DFT results

Task: estimate the r²SCAN-D4//ωB97X-D3(BJ) result for the electron-induced loss of a singly charged bromine cation from gas-phase CHBr2 leaving neutral CHBr and 2 free electrons (remark: not checked against measurements; a ground state's spin is unsure).
Answer: reaction threshold energy from thermochemistry at 0 K 14.97 eV

Task: estimate the r²SCAN-D4//ωB97X-D3(BJ) result for the gas-phase dissociative electron attachment e⁻ + SiH2(nBu) → SiH(nBu)⁻ + H (remark: not checked against measurements).
Answer: reaction threshold energy from thermochemistry at 0 K 2.09 eV

Q: What does B2GP-PLYP-D3(BJ)//ωB97X-D3(BJ) give for the gas-phase ion-pair process e⁻ + MgCl(NH2) → MgCl⁺ + NH2⁻ + e⁻ (remark: not checked against measurements)?
A: The reaction threshold energy from thermochemistry at 0 K is 10.59 eV.

Task: estimate the B2GP-PLYP-D3(BJ)//ωB97X-D3(BJ) result for the gas-phase dissociative electron attachment e⁻ + InH3(NHMe2) → InH2(NHMe2)⁻ (as loosely held pieces) + H (remark: not checked against measurements).
Answer: reaction threshold energy from thermochemistry at 0 K 2.25 eV

Task: estimate the B2GP-PLYP-D3(BJ)//ωB97X-D3(BJ) result for the gas-phase reaction e + CoBr(CO) → CO⁺ + CoBr + 2e (remark: not checked against measurements; the double hybrid and the other functionals disagree; spin-contaminated; an electronic state is unsure).
Answer: reaction threshold energy from thermochemistry at 0 K 16.70 eV

Q: What does PBE0-D3(BJ)//ωB97X-D3(BJ) give for the gas-phase dissociative electron attachment e⁻ + SiMe3(vinyl) → SiMe3 + C2H3⁻ (remark: not checked against measurements)?
A: The reaction threshold energy from thermochemistry at 0 K is 3.59 eV.

Task: estimate the CCSD(T)//ωB97X-D3(BJ) result for the gas-phase electron-impact dissociative ionization e + PO(OH)2 → P(OH)2⁺ + O + 2e (remark: not checked against measurements).
Answer: reaction threshold energy from thermochemistry at 0 K 12.50 eV

Q: What does r²SCAN-D4//ωB97X-D3(BJ) give for the gas-phase dissociative ionization e⁻ + TaCl4(OEt) → TaCl4⁺ + OEt + 2 e⁻ (remark: not checked against measurements; a structure keeps a stray imaginary mode)?
A: The reaction threshold energy from thermochemistry at 0 K is 11.05 eV.